First-principles data

Pb$_3$Sn$_2$O$_7$ (I4/mmm) (at 5 GPa) was studied in PBEsol, where its atomic volume equals 14.0 Å³/atom.